| formula | space group | theory | remark | maximum zone-center phonon frequency (no LO-TO splitting) [cm^-1] |
|---|---|---|---|---|
| Cd4SSe2Te | I-42m, No. 121 | Stillinger-Weber (force field) | without LO-TO splitting | 346 |
| MgHg4Te5 | R3m, No. 160 | SevenNet-l3i5 (machine-learned potential) | without LO-TO splitting | 234 |